DFT results

Q: What does r2SCAN give for trigonal CoNiTe₂(10-11) surface in P-3m1, trigonal?
A: The surface energy is 0.4 J/m².

Q: What does r2SCAN give for rhombohedral AlBiO₆SrTi(02-21) surface in R3, rhombohedral?
A: The surface energy is 1.1 J/m².

Task: estimate the r²SCAN+rVV10 result for orthorhombic As₄Ba₄O₃Zn₅(021) surface in C222₁, orthorhombic (alternate slab termination).
Answer: surface energy 0.9 J/m²

Q: What does r2SCAN give for orthorhombic Ag₂Ba₂O₂Se₂Zn(310) surface in Cmce, orthorhombic?
A: The surface energy is 0.6 J/m².

Task: estimate the r²SCAN+rVV10 result for tetragonal BiFO₂Zn(103) surface in P4mm, tetragonal.
Answer: surface energy 0.9 J/m²

Task: estimate the r2SCAN result for rhombohedral ordered WTe₀.₅Se₁.₅(01-15) surface in R3m, rhombohedral (remark: may be polar).
Answer: surface energy 0.6 J/m²

Q: What does r2SCAN give for the (130) surface of Nb4PtZn2 in Cmmm?
A: The surface energy is 2.3 J/m².

Task: estimate the r2SCAN result for cubic RhSn₄Th₄(310) surface in P-43m, cubic.
Answer: surface energy 1.0 J/m²

Q: What does r2SCAN give for cubic K₂O₁₂Sn₂W₃(110) surface in I2₁3, cubic?
A: The surface energy is 0.3 J/m².

Task: estimate the PBEsol result for orthorhombic B₃ReTi(170) surface in Cmcm, orthorhombic.
Answer: surface energy 2.8 J/m²

Q: What does r2SCAN give for the (130) surface of Ti3NbGaGe7 in C2?
A: The surface energy is 1.4 J/m².

Q: What does r2SCAN give for trigonal AgCrK₇O₄₈Te₇V₈(0001) surface in P3, trigonal (nonmagnetic calculation)?
A: The surface energy is 0.4 J/m².

Q: What does r2SCAN give for γ-tristrontium tungstate(10-1) surface?
A: The surface energy is 1.0 J/m².

Q: What does r2SCAN give for the (011) surface of HfSiAs in Pnma?
A: The surface energy is 1.2 J/m².

Task: estimate the r²SCAN+U result for rhombohedral B₂MnO₆Zr(0001) surface in R-3, rhombohedral.
Answer: surface energy 0.9 J/m²

Task: estimate the r2SCAN result for orthorhombic GaSi₃Zr₂(013) surface in Pmma, orthorhombic.
Answer: surface energy 1.7 J/m²

Task: estimate the r²SCAN+rVV10 result for orthorhombic BrI₂Li₃(110) surface in Cmc2₁, orthorhombic.
Answer: surface energy 0.2 J/m²

Task: estimate the r2SCAN result for the (21-1) surface of LaLuB2O6 in P21/c.
Answer: surface energy 0.9 J/m²

Task: estimate the r²SCAN+rVV10 result for orthorhombic Ag₂GeS₂Te(011) surface in Imm2, orthorhombic (remark: may be polar).
Answer: surface energy 0.6 J/m²

Q: What does LDA give for orthorhombic K₄Nb₉O₁₆(100) surface in Fmm2, orthorhombic?
A: The surface energy is 0.3 J/m².

Task: estimate the r2SCAN result for trigonal AlLaN₂(10-12) surface in P3₁21, trigonal.
Answer: surface energy 1.8 J/m²

Task: estimate the r2SCAN result for rhombohedral Ir₃WY₂(11-23) surface in R-3m, rhombohedral.
Answer: surface energy 2.2 J/m²

Q: What does r2SCAN give for the (130) surface of Mg2Ni3Pt in Cmcm?
A: The surface energy is 1.7 J/m².

Task: estimate the r2SCAN result for the (01-12) surface of YAlSi2 in P-3m1.
Answer: surface energy 0.8 J/m²

Task: estimate the r2SCAN result for rhombohedral Hf₆Hg₃N₄(0001) surface in R-3m, rhombohedral.
Answer: surface energy 0.9 J/m²

Q: What does r2SCAN give for the (112) surface of Ti2TcFe in P4/mmm?
A: The surface energy is 2.7 J/m².

Q: What does r2SCAN give for monoclinic BaCd₂GeHgS₆(100) surface in Cc, monoclinic?
A: The surface energy is 0.3 J/m².

Q: What does r2SCAN give for rhombohedral BiMgO₃(2-1-13) surface in R3, rhombohedral (remark: may be polar)?
A: The surface energy is 0.7 J/m².

Task: estimate the r2SCAN result for orthorhombic N₄O₄Si₅(010) surface in Pmc2₁, orthorhombic.
Answer: surface energy 1.8 J/m²

Q: What does r2SCAN give for the (110) surface of Pb2Mn2O7 in Fd-3m?
A: The surface energy is 0.8 J/m².

Q: What does r2SCAN give for monoclinic F₁₅H₁₂In₂MgN₃Zn₄(201) surface in C2, monoclinic?
A: The surface energy is 0.4 J/m².

Q: What does r2SCAN give for B2 IrLu(111) surface in Pm-3m, cubic?
A: The surface energy is 2.0 J/m².